Computed values

* monoclinic Hf3S4Te2 (C2/m), +2% biaxial strain parallel to (100): rVV10 longest distance from Hf to its first shell of neighbours 2.892 Å, strain normal to the (100) plane -1.859 %
* cotunnite hafnium oxide, +2.4% biaxial strain parallel to (001): r²SCAN longest distance from Hf to its first shell of neighbours 2.580 Å, strain normal to the (001) plane -1.987 %
* Hf2ZrTi3N6 (C2/m), +0.8% uniaxial strain along [100]: r²SCAN longest distance from Hf to its first shell of neighbours 2.227 Å, mean transverse strain -0.198 %
* Hf2ZrTiO8 (Cmm2), +2.4% biaxial strain in the (001) plane: r²SCAN longest distance from Hf to its first shell of neighbours 2.147 Å, strain normal to the (001) plane -1.380 %
* monoclinic Hf2S2Se4Zr (C2/m), -2% biaxial strain parallel to (001): r2SCAN+D3(BJ) longest distance from Hf to its first shell of neighbours 2.663 Å, strain normal to the (001) plane 1.375 %
* monoclinic Hf2SSe5Zr (Cm), +1% biaxial strain parallel to (001): HSE06+D3 longest distance from Hf to its first shell of neighbours 2.676 Å, strain normal to the (001) plane -0.365 %
* orthorhombic Ag4HfMg (Cmmm), at 6 gigapascals: r²SCAN longest distance from Hf to its first shell of neighbours 2.936 Å, change in volume -4.837 %
* monoclinic hafnium triselenide (P21/m), -0.5% biaxial strain parallel to (001): r2SCAN+D3(BJ) longest distance from Hf to its first shell of neighbours 2.862 Å, strain normal to the (001) plane 0.259 %
* orthorhombic BaCu2HfS4 (I222), under uniaxial strain of +1.2% in the [100] direction: r²SCAN longest distance from Hf to its first shell of neighbours 2.406 Å, mean transverse strain -0.423 %